[r2SCAN+U] trigonal V₂MnBaO₈ (#147): stiffness coefficient c11 = 81.1 GPa, stiffness coefficient c12 = -0.7 GPa, stiffness coefficient c13 = 31.4 GPa, stiffness coefficient c33 = 90.2 GPa, stiffness coefficient c44 = 45.1 GPa, stiffness coefficient c14 = 5.9 GPa
[DFT-r2SCAN] orthorhombic FeCrB₂ (#38): stiffness coefficient c44 = 206 GPa, stiffness coefficient c55 = 224 GPa, stiffness coefficient c66 = 247 GPa
[DFT-r2SCAN] orthorhombic MoTaB₄ (#71): stiffness coefficient c11 = 622 GPa, stiffness coefficient c12 = 135 GPa, stiffness coefficient c13 = 237 GPa, stiffness coefficient c22 = 612 GPa, stiffness coefficient c23 = 240 GPa, stiffness coefficient c33 = 405 GPa
[r2SCAN+rVV10] BaSbTe3 (P212121): stiffness coefficient c44 = 16.3 GPa, stiffness coefficient c55 = 32.6 GPa, stiffness coefficient c66 = 16.0 GPa
[DFT-r2SCAN] orthorhombic ZrMgN₂ (#62): stiffness coefficient c11 = 221 GPa, stiffness coefficient c12 = 96.6 GPa, stiffness coefficient c13 = 142 GPa, stiffness coefficient c22 = 350 GPa, stiffness coefficient c23 = 99.8 GPa, stiffness coefficient c33 = 207 GPa
[DFT-r2SCAN] rhombohedral BiCaO₃ (#146): stiffness coefficient c11 = 202 GPa, stiffness coefficient c12 = 102 GPa, stiffness coefficient c13 = 82.5 GPa, stiffness coefficient c33 = 132 GPa, stiffness coefficient c44 = 53.1 GPa, stiffness coefficient c14 = 0.6 GPa
[DFT-r2SCAN] rhombohedral Sn₂Ni₃Mg₂ (#160): stiffness coefficient c11 = 179 GPa, stiffness coefficient c12 = 88.5 GPa, stiffness coefficient c13 = 57.1 GPa, stiffness coefficient c33 = 191 GPa, stiffness coefficient c44 = 48.8 GPa, stiffness coefficient c14 = -18.0 GPa
[DFT-r2SCAN] monoclinic Ba₅Si (#12): stiffness coefficient c46 = -2.4 GPa
[r2SCAN+rVV10] orthorhombic CH₃CsN₂O (#19): stiffness coefficient c44 = 12.4 GPa, stiffness coefficient c55 = 12.8 GPa, stiffness coefficient c66 = 8.4 GPa
[DFT-r2SCAN] orthorhombic Pt₃Fe₁₃ (#38): stiffness coefficient c44 = 28.4 GPa, stiffness coefficient c55 = 106 GPa, stiffness coefficient c66 = 105 GPa
[DFT-r2SCAN] rhombohedral Al₂Zr₅C₃ (#166): stiffness coefficient c11 = 303 GPa, stiffness coefficient c12 = 70.9 GPa, stiffness coefficient c13 = 69.5 GPa, stiffness coefficient c33 = 254 GPa, stiffness coefficient c44 = 101 GPa, stiffness coefficient c14 = -0.3 GPa
[DFT-r2SCAN] tetragonal Fe₂CaSr₄O₆S₂ (#115): stiffness coefficient c11 = 153 GPa, stiffness coefficient c12 = 69.1 GPa, stiffness coefficient c13 = 48.5 GPa, stiffness coefficient c33 = 138 GPa, stiffness coefficient c44 = 25.1 GPa, stiffness coefficient c66 = 61.1 GPa
[DFT-r2SCAN] triclinic Li₃KGeO₄ (#2): stiffness coefficient c24 = 8.4 GPa, stiffness coefficient c25 = -1.9 GPa, stiffness coefficient c26 = 4.8 GPa, stiffness coefficient c34 = 5.1 GPa, stiffness coefficient c35 = -0.6 GPa, stiffness coefficient c36 = 1.2 GPa
[DFT-r2SCAN] tetragonal ZnAgCu₂Mg₂Sc₂ (#115): stiffness coefficient c11 = 145 GPa, stiffness coefficient c12 = 34.0 GPa, stiffness coefficient c13 = 67.5 GPa, stiffness coefficient c33 = 111 GPa, stiffness coefficient c44 = 57.3 GPa, stiffness coefficient c66 = 22.7 GPa
[DFT-r2SCAN] LaAg5S4 (C2/m): stiffness coefficient c11 = 108 GPa, stiffness coefficient c12 = 51.5 GPa, stiffness coefficient c13 = 54.8 GPa, stiffness coefficient c22 = 105 GPa, stiffness coefficient c23 = 37.0 GPa, stiffness coefficient c33 = 62.0 GPa
[r2SCAN+U] orthorhombic TiCr₂BiO₈ (#65): stiffness coefficient c44 = 117 GPa, stiffness coefficient c55 = 86.9 GPa, stiffness coefficient c66 = 38.1 GPa
[DFT-r2SCAN] monoclinic V₆C₅ (#12): stiffness coefficient c44 = 191 GPa, stiffness coefficient c55 = 203 GPa, stiffness coefficient c66 = 180 GPa, stiffness coefficient c15 = -6.6 GPa, stiffness coefficient c25 = 14.3 GPa, stiffness coefficient c35 = 0.8 GPa
[DFT-r2SCAN] monoclinic WYO₄Br (#12) (remark: elastically unstable): stiffness coefficient c44 = 13.4 GPa, stiffness coefficient c55 = 32.2 GPa, stiffness coefficient c66 = 0.6 GPa, stiffness coefficient c15 = 9.3 GPa, stiffness coefficient c25 = -0.3 GPa, stiffness coefficient c35 = -6.5 GPa
[DFT-r2SCAN] triclinic Pd₁₃S₂ (#2): stiffness coefficient c24 = 3.6 GPa, stiffness coefficient c25 = -13.5 GPa, stiffness coefficient c26 = 7.8 GPa, stiffness coefficient c34 = 0.7 GPa, stiffness coefficient c35 = 12.7 GPa, stiffness coefficient c36 = -5.4 GPa
[r2SCAN+rVV10] triclinic C₇H₇N₃O₂S (#2): stiffness coefficient c45 = -0.7 GPa, stiffness coefficient c46 = 1.7 GPa, stiffness coefficient c56 = 2.9 GPa
[DFT-r2SCAN] SmPtF7 (P21/c): stiffness coefficient c46 = -21.5 GPa
[DFT-r2SCAN] Ti3SnO8 (Immm): stiffness coefficient c44 = 43.1 GPa, stiffness coefficient c55 = 104 GPa, stiffness coefficient c66 = 129 GPa
[r2SCAN+U] triclinic nickel titanium oxide (#1): stiffness coefficient c45 = 4.1 GPa, stiffness coefficient c46 = -1.8 GPa, stiffness coefficient c56 = 4.1 GPa
[DFT-r2SCAN] monoclinic Ir₂Ba₂Ge₂B (#12): stiffness coefficient c11 = 145 GPa, stiffness coefficient c12 = 32.6 GPa, stiffness coefficient c13 = 30.8 GPa, stiffness coefficient c22 = 134 GPa, stiffness coefficient c23 = 42.0 GPa, stiffness coefficient c33 = 81.2 GPa